Computed values

When a Zn vacancy with added 2 H near the interface of amorphous HfO2 on amorphous InGaZn4O7 (2.2 Å into the amorphous InGaZn4O7 from interface 1) is calculated with hybrid DFT (HSE06) (remark: one site in one model; the defect moves or rebonds away from this site; includes a wider rearrangement of the stack; the passivant doesn't stay bonded at the defect; not checked against measurements), the energy gained by binding 2 separate interstitial H atoms from 5.8 Å into a-InGaZn$_{4}$O$_{7}$ (positive if bound), E$_{F}$ at the top of the a-InGaZn$_{4}$O$_{7}$ valence band is 1.33 eV and the interstitial-H binding energy (positive if bound) relative to 2 separate H_i 5.8 Å into amorphous InGaZn$_{4}$O$_{7}$, Fermi energy at the a-InGaZn$_{4}$O$_{7}$ gap center is 2.04 eV.